Calculated properties

| Crystal | Space group | System | Method | Remark | Result |
|---|---|---|---|---|---|
| 4H-SiC | - | I_C center, Wyckoff 2b site, 4-fold coordinated by Si, mean neighbour distance 1.88 Å | r2SCAN meta-GGA | this charge state isn't settled | net atomic charge of I from Bader analysis, defect charge state +3 -0.85 e; net atomic charge of I from Bader analysis, defect charge state 0 -0.76 e; net atomic charge of I from Bader analysis, defect charge state -1 -0.75 e |
| beta-MoSi2 | P6_222, No. 180 | I_Si center | r2SCAN meta-GGA | this charge state isn't settled; may be far off, from a poor partition | net atomic charge of I from Bader analysis, defect charge state +3 -0.37 e; net atomic charge of I from Bader analysis, defect charge state -1 -0.34 e |